First-principles data

compound	space group	system	functional	result
boron arsenide	No. 216	in biaxial tension in (111), equal strains in the plane, free along its normal	GGA-PBEsol	average biaxial true stress at 12% equibiaxial strain 25.3 GPa; average biaxial true stress at 14% equibiaxial strain 26.7 GPa; average biaxial true stress at 16% equibiaxial strain 27.5 GPa; average biaxial true stress at 18% equibiaxial strain 27.9 GPa; average biaxial true stress at 20% equibiaxial strain 28.0 GPa; average biaxial true stress at 22% equibiaxial strain 27.7 GPa
zirconium nitride	No. 225	in biaxial tension in (100), equal strains in the plane, free along its normal	r²SCAN	average biaxial true stress at 0.8% equibiaxial strain 4.61 GPa; average biaxial true stress at 2% equibiaxial strain 10.7 GPa; average biaxial true stress at 4% equibiaxial strain 19.1 GPa; average biaxial true stress at 6% equibiaxial strain 25.4 GPa; average biaxial true stress at 8% equibiaxial strain 29.7 GPa